Simulation summary

* protolysis MoO2F2 + (CH3)3CNH2 → MoO2((CH3)3CNH)F + HF (gas phase): PW6B95-D3(BJ)//ωB97X-D3(BJ) (remark: the same calculation in ωB97M-V missed its lab check on transition metals' reaction enthalpies) heat of reaction ΔH at 298 K 15.6 kJ/mol
* metathesis reaction Rh(C2H5)2Cl + Zn(C2H5)2 → Rh(C2H5)3 + Zn(C2H5)Cl in the gas phase: r²SCAN-D4//ωB97X-D3(BJ) (remark: not checked against measurements) heat of reaction ΔH at 298 K -57.1 kJ/mol
* the gas-phase protolysis TaCl5 + CH3SH → Ta(CH3S)Cl4 + HCl: r²SCAN-D4//ωB97X-D3(BJ) (remark: the same calculation in ωB97M-V missed its lab check on transition metals' reaction enthalpies) heat of reaction ΔH at 298 K 19.2 kJ/mol
* the gas-phase abstraction Sc(acac)3 + OH → Sc(CH3C(O)CHC(CH2)O)(acac)2 + H2O, acac: acetylacetonate: r²SCAN-D4//ωB97X-D3(BJ) (remark: the same calculation in ωB97M-V missed its lab check on transition metals' reaction enthalpies) heat of reaction ΔH at 298 K -106.6 kJ/mol
* metathesis reaction SiHCl3 + SiF4 → SiHCl2F + SiClF3 in the gas phase: PW6B95-D3(BJ)//ωB97X-D3(BJ) (remark: not checked against measurements) heat of reaction ΔH at 298 K 5.5 kJ/mol
* the gas-phase protolysis Nb(CH3O)Cl4 + CH3OH → Nb(CH3O)2Cl3 + HCl: CCSD(T)//ωB97X-D3(BJ) (remark: the same calculation in ωB97M-V missed its lab check on transition metals' reaction enthalpies) heat of reaction ΔH at 298 K -32.3 kJ/mol
* isolated-molecule (gas-phase) reaction Hf(N(CH3)2)4 + H2O2 → Hf(N(CH3)2)3(OOH) + HN(CH3)2: PW6B95-D3(BJ)//ωB97X-D3(BJ) (remark: the same calculation in ωB97M-V missed its lab check on transition metals' reaction enthalpies) heat of reaction ΔH at 298 K -79.6 kJ/mol
* reaction of Ti(OH)3Br with H2O to form Ti(OH)4 and HBr in the gas phase: CCSD(T)//ωB97X-D3(BJ) (remark: the same calculation in ωB97M-V missed its lab check on transition metals' reaction enthalpies) heat of reaction ΔH at 298 K 34.9 kJ/mol
* the gas-phase silylation SiH3N(CH3)2 + Si2Cl6 → CH3N(CH3)SiH2SiCl3 + SiHCl3: PBE0-D3(BJ)//ωB97X-D3(BJ) (remark: not checked against measurements) heat of reaction ΔH at 298 K -12.1 kJ/mol
* the gas-phase oxidative addition Ir(hfac)(CO)2 + SiH2Cl2 → Ir(SiH2Cl)(hfac)Cl(CO)2, hfac: hexafluoroacetylacetonate: r²SCAN-D4//ωB97X-D3(BJ) (remark: the same calculation in ωB97M-V missed its lab check on transition metals' reaction enthalpies) heat of reaction ΔH at 298 K -6.2 kJ/mol
* reaction of ScCl3 with PH3 to form Sc(PH2)Cl2 and HCl in the gas phase: PBE0-D3(BJ)//ωB97X-D3(BJ) (remark: the same calculation in ωB97M-V missed its lab check on transition metals' reaction enthalpies) heat of reaction ΔH at 298 K 150.5 kJ/mol
* metathesis reaction RhH2Cl + SiH4 → RhH3 + SiH3Cl in the gas phase: r²SCAN-D4//ωB97X-D3(BJ) (remark: not checked against measurements) heat of reaction ΔH at 298 K -48.7 kJ/mol
* vapor-phase conversion of Ni(CH2CHCH2)2 and SiH3N(CH3)2 into Ni(CH2CHCH2)(N(CH3)2) and SiH3CH2CHCH2 via exchange of ligands: CCSD(T)//ωB97X-D3(BJ) (ωB97X-V for some structures) (remark: not checked against measurements; a large T1 diagnostic) heat of reaction ΔH at 298 K 101.6 kJ/mol
* gas-phase ligand exchange NiCl2 + SiH3N(CH3)2 → Ni(N(CH3)2)Cl + SiH3Cl: PBE0-D3(BJ)//ωB97X-D3(BJ) (remark: not checked against measurements) heat of reaction ΔH at 298 K 9.9 kJ/mol
* the gas-phase silylation Al(CH3)2Cl + Si2Cl6 → Al(SiCl3)(CH3)2 + SiCl4: CCSD(T)//ωB97X-D3(BJ) (remark: not checked against measurements) heat of reaction ΔH at 298 K 69.0 kJ/mol
* gas-phase protolysis Ni(CH2CHCH2)Cp + CH3CH2OH → Ni(CH3CH2O)Cp + CH3CHCH2: PW6B95-D3(BJ)//ωB97X-D3(BJ) (remark: the same calculation in ωB97M-V missed its lab check on transition metals' reaction enthalpies) heat of reaction ΔH at 298 K 7.1 kJ/mol
* the gas-phase ligand exchange Sn(C2H5)(CH3)3 + Zn(C2H5)2 → Sn(C2H5)2(CH3)2 + Zn(C2H5)(CH3): ωB97M-V//ωB97X-D3(BJ) (remark: not checked against measurements) heat of reaction ΔH at 298 K -9.4 kJ/mol, Gibbs free energy of reaction at 100 °C and 1 bar -7.9 kJ/mol, Gibbs free energy of reaction at 200 °C and 1 bar -7.3 kJ/mol, Gibbs free energy of reaction at 300 °C and 1 bar -6.8 kJ/mol, Gibbs free energy of reaction at 400 °C and 1 bar -6.2 kJ/mol
* the gas-phase protolysis Ta(CH3O)4(NH2) + NH3 → Ta(CH3O)3(NH2)2 + CH3OH: PBE0-D3(BJ)//ωB97X-D3(BJ) (remark: the same calculation in ωB97M-V missed its lab check on transition metals' reaction enthalpies) heat of reaction ΔH at 298 K 48.0 kJ/mol
* metathesis reaction IrHF5 + AlH3 → IrH2F4 + AlH2F in the gas phase: PBE0-D3(BJ)//ωB97X-D3(BJ) (remark: not checked against measurements; a species has a lower, rearranged form; strong spin-orbit coupling is left out) heat of reaction ΔH at 298 K -312.6 kJ/mol
* the gas-phase ligand exchange VCl4 + AlH(CH3)2 → VHCl3 + Al(CH3)2Cl: r²SCAN-D4//ωB97X-D3(BJ) (remark: not checked against measurements) heat of reaction ΔH at 298 K -26.9 kJ/mol
* WOF4 + HF → W(OH)F5 (addition, gas phase): PW6B95-D3(BJ)//ωB97X-D3(BJ) (remark: not checked against measurements) heat of reaction ΔH at 298 K -41.2 kJ/mol
* gas-phase silylation reaction MoF5 + SiH2Cl2 → Mo(SiHCl2)F4 + HF: PBE0-D3(BJ)//ωB97X-D3(BJ) (remark: not checked against measurements) heat of reaction ΔH at 298 K 63.3 kJ/mol
* the gas-phase protolysis ScBr2F + HF → ScBrF2 + HBr: r²SCAN-D4//ωB97X-D3(BJ) (remark: the same calculation in ωB97M-V missed its lab check on transition metals' reaction enthalpies) heat of reaction ΔH at 298 K -20.1 kJ/mol
* gas-phase oxidative addition Rh(acac) + Cl2 → Rh(acac)Cl2, acac: acetylacetonate: PW6B95-D3(BJ)//ωB97X-D3(BJ) (remark: the same calculation in ωB97M-V missed its lab check on transition metals' reaction enthalpies; a ground state's spin is unsure) heat of reaction ΔH at 298 K -318.5 kJ/mol
* gas-phase reaction Mo(MeCp)(CO)(NO) + Si(OH)(OSiH3)3 → MoH(OSi(OSiH3)3)(MeCp)(CO)(NO), second reactant: a molecular model of a lone silanol; surface modeled: silica: r²SCAN-D4//ωB97X-D3(BJ) (remark: not checked against measurements; the path may end in a higher isomer of the product) heat of reaction ΔH at 298 K -130.7 kJ/mol
* the gas-phase abstraction Ru(cod)(CO)3 + O → Ru(cyclo[CH2CH2CHCHCH2CHCHCH])(CO)3 + OH, cod: 1,5-cyclooctadiene: PBE0-D3(BJ)//ωB97X-D3(BJ) (remark: the same calculation in ωB97M-V missed its lab check on transition metals' reaction enthalpies) heat of reaction ΔH at 298 K -79.8 kJ/mol
* the gas-phase reaction Ru(C2H5)Cp(CO)2 + Si(CH3)(OSiH3)3 → Ru(C2H5)(CH3)(CO)2 + Si(OSiH3)3(cyclo[CHCHCHCHCH]), second reactant: a molecular model of a methyl; surface modeled: a low-k organosilicate: ωB97M-V//ωB97X-D3(BJ) (ωB97X-V for some structures) (remark: not checked against measurements) heat of reaction ΔH at 298 K 239.0 kJ/mol, Gibbs free energy of reaction at 100 °C and 1 bar 233.2 kJ/mol, Gibbs free energy of reaction at 200 °C and 1 bar 231.5 kJ/mol, Gibbs free energy of reaction at 300 °C and 1 bar 229.7 kJ/mol, Gibbs free energy of reaction at 400 °C and 1 bar 227.9 kJ/mol
* gas-phase oxidative addition Rh(EtCp)(CO) + HBr → RhH(EtCp)Br(CO): PBE0-D3(BJ)//ωB97X-D3(BJ) (remark: the same calculation in ωB97M-V missed its lab check on transition metals' reaction enthalpies) heat of reaction ΔH at 298 K -195.5 kJ/mol
* the gas-phase insertion RhCl(CO)2 + SiHCl → Rh(SiHCl2)(CO)2: CCSD(T)//ωB97X-D3(BJ) (remark: the same calculation in ωB97M-V missed its lab check on transition metals' reaction enthalpies; an atom bridges the metal and another atom in the product) heat of reaction ΔH at 298 K -271.5 kJ/mol
* gas-phase reaction between YCl3 and SiF2 yielding the insertion product Y(SiClF2)Cl2: r²SCAN-D4//ωB97X-D3(BJ) (remark: the same calculation in ωB97M-V missed its lab check on transition metals' reaction enthalpies; the bond is only partly broken in the product) heat of reaction ΔH at 298 K -87.8 kJ/mol
* reaction of HfI4 with CH3SH to form Hf(CH3S)I3 and HI in the gas phase: PW6B95-D3(BJ)//ωB97X-D3(BJ) (remark: the same calculation in ωB97M-V missed its lab check on transition metals' reaction enthalpies) heat of reaction ΔH at 298 K 45.9 kJ/mol
* the gas-phase ligand exchange WBr5 + SiH(CH3)3 → WHBr4 + SiBr(CH3)3: CCSD(T)//ωB97X-D3(BJ) (remark: not checked against measurements; strong spin-orbit coupling is left out) heat of reaction ΔH at 298 K -30.8 kJ/mol